Calculated properties

Calculations on the [Hf(SO4)(OH)2(H2O)3] species in an aqueous medium (distorted octahedral, singlet, ligand bound by 1 sulfuryl O; ligand, in any protonation state: sulfate) with ωB97M-V/SMD//B3LYP-D4 with no outer waters yield a Wiberg bond order from Hf to the ligand's sulfuryl O of 0.55, a hafnium–hydroxo Wiberg bond order (WBO) of 0.93, a lowest Hf–O(H2O) WBI of 0.34 and a highest WBI among the Hf–H2O bonds of 0.43.